DFT results

When CoF6Ru (P-1, No. 2) is calculated with r2SCAN+U, the ρ is 4.54 g/cm³ and the energy relative to competing phases is -36 meV atom⁻¹.
When Cl8OOs2 (P-1, No. 2) is calculated with HSE06+D3, the calculated minimum vertical gap between the valence and conduction bands is 1.80 eV and the ρ is 4.39 g/cm³.
When AlCuS4Sn (Imma, No. 74) is calculated with DFT-HSE06, the calculated E_g is 1.5 eV.
We ran r2SCAN+rVV10 on SeO2 (Pbcm) and found that its modulus of rigidity (G) is 21.1 GPa and its Young modulus is 51.8 GPa.
We ran DFT-r2SCAN on N2NiSr2 (I4/mmm, No. 139) and found that its ρ is 4.79 g/cm³, its energy relative to competing phases is -75 meV atom⁻¹ and its cohesive energy per atom is 4.29 eV/atom.
We ran DFT-r2SCAN on YbNi2H6 (C2/m) and found that its cell volume per atom is 8 Å^3/atom.
We ran r2SCAN+U on AlNa2NiO4 (C2/m, No. 12) and found that its ΔH_f is -2.1 eV/atom.
We ran DFT-r2SCAN on KrO6Si3 (I41/amd, No. 141) and found that its ρ is 2.82 g/cm³ and its cohesive energy per atom is 5.73 eV/atom.
When AsCr2 (P4/nmm, No. 129) is calculated with DFT-PBE, the ΔH_f is -0.1 eV/atom.
When EuTcH8 (P4/nnc) is calculated with DFT-r2SCAN, the site magnetic moment (max.) is 6.47 μB, the magnetisation μ_0M is 0.81 T, the absolute value of the spin polarization at E_F is 100 % and the ferromagnetic stabilization energy relative to the lowest competing magnetic order is 5 meV per magnetic atom.
When LiMnO2 (lithium manganese(III) oxide) (Cm, No. 8) is calculated with r2SCAN+U, the magnetization M is 0.0 μ_B/atom.
We ran DFT-r2SCAN on Rh4Ru3Sc8 (Pm-3m, No. 221) and found that its magnetization M is 0.0 μ_B/atom.
When Ir2Mn (Pnma, No. 62) is calculated with DFT-PBE, the site magnetic moment (max.) is 2.39 μB, the magnetisation μ_0M is 0.00 T, the absolute value of the spin polarization at E_F is 0.0 % and the ferromagnetic stabilization energy relative to the lowest competing magnetic order is -141 meV per magnetic atom.
We ran HSEsol on CCuLaN2S (Cmcm, No. 63) and found that its ΔH_f is -0.8 eV/atom.
When AlGaGd (P-6m2, No. 187) (compare: mixture) is calculated with DFT (LDA), the V_LDA is 19.60 Å^3/atom, the E_form calculated within the LDA is -0.617 eV/atom and the LDA max. site moment is 6.99 μB.
We ran DFT-r2SCAN on Ba3YRu2O9 (P63/mmc) and found that its cell volume per atom is 15 Å^3/atom.
When Br5LaRb2 (Pnma, No. 62) is calculated with HSEsol, the magnetization M is 0.0 μ_B/atom.
When CI2La2 (P-3m1, No. 164) is calculated with r2SCAN+rVV10, the ΔH_f is -1.1 eV/atom.
We ran r2SCAN+U on BaO3V (P4mm, No. 99) and found that its magnetization M is 0.0 μ_B/atom.
We ran DFT-r2SCAN on O8RbS2Sc (C2/m, No. 12) and found that its magnetization M is 0.0 μ_B/atom.
When KBiCu2O4 (P4/mmm) is calculated with r2SCAN+rVV10, the site magnetic moment (max.) is 0.48 μB, the magnetisation μ_0M is 0.00 T and the ferromagnetic stabilization energy relative to the lowest competing magnetic order is -41.9 meV per magnetic atom.
We ran r2SCAN+rVV10 on GdSbSc (P4/nmm, No. 129) and found that its ΔH_f is -1.0 eV/atom.
Experiment gives TlF (Pbcm) a formation enthalpy of -325 kJ/mol, or -1.68 eV/atom (298 K). We ran DFT-r2SCAN on TlF (thallium(I) fluoride) (I41/amd, No. 141) and found that its ΔH_f is -1.9 eV/atom.
In the lab, Ag2GeS4Zn (tetragonal) shows a density of 4.6799 g/cm³ (calculated from X-ray lattice parameters). In the lab, Ag2GeS4Zn (tetragonal, I-42m) shows a band gap of 2.5 eV. When kesterite Ag2GeS4Zn is calculated with r2SCANh, the calculated minimum vertical gap between the valence and conduction bands is 2.16 eV, the ρ is 4.66 g/cm³ and the energy relative to competing phases is -20 meV atom⁻¹.